formula & case & theory & remark & result \\
\hline
sixfold-coordinated site on the α-AlF₃ (011̄2) surface & ligand transfer F* + SiCl3(CH3) → Cl* + SiFCl2(CH3), which hands Cl to a top Al atom (originally bonded to 6 F), 1.92 nm² cell & r2SCAN+rVV10 & - & ZPVE correction to the adsorption energy before reaction 0.03 eV; ZPE correction to the reaction energy (separated reactants → separated products) 0.00 eV \\
monoclinic hafnia & sulfur replacing oxygen (SO), on the O site with 3 Hf neighbours at a mean 2.08 Å, net spin 1 μB at charge +1 and 0 μB at charge 0 & DD-r2SCAN & it has rearranged away from the named sites; one charge is never the lowest (negative U); such barriers missed their lab check, and real ones can be far lower & classical activation energy for electron capture at charge +1, from the CC diagram 1.44 eV; Marcus barrier height for electron trapping at the defect with charge +1 2.16 eV \\